Computed values

compound & space group & case & functional & remark & defect concentration n$_d$ that lowers κ$_L$ by 10% at 300 K [cm^-3] & defect concentration n$_d$ that lowers κ$_L$ by 50% at 300 K [cm^-3] \\
\hline
wurtzite GaN & P63mc & interstitial Na, charge +1, no free-carrier scattering, averaged over directions & r²SCAN + T-matrix and Boltzmann transport & this method missed its lab check on dopants that give free carriers; the defect's scattering is probably a little low & 8.7e+18 & 2e+20 \\
bixbyite indium sesquioxide & #206 & interstitial C ($\mathrm{C_{i}}$), +4 charge state, excluding phonon scattering by free carriers & PBEsol (partly with r²SCAN force constants) + T-matrix and Boltzmann transport & the same calculation in r2SCAN missed its lab check on dopants that give free carriers; the defect's scattering is probably a little low & 1.3e+19 & 2.3e+20 \\
zinc-blende AlAs & F-43m & B on As's site, neutral, 2 unpaired electrons & r²SCAN + T-matrix and Boltzmann transport & this method missed its lab check; leaves out scattering by the defect's spin or reorientation; rough, as its electronic state depends on the k-points; sensitive to a small gap between the defect's levels & 1.1e+18 & 1.8e+19 \\
gallium antimonide & - & interstitial Cu ($\mathrm{Cu_{i}}$), +1 charge state, excluding phonon scattering by free carriers & r²SCAN + T-matrix and Boltzmann transport & this method missed its lab check on dopants that give free carriers; the defect's scattering is probably a little low & 1.6e+19 & 2.3e+20 \\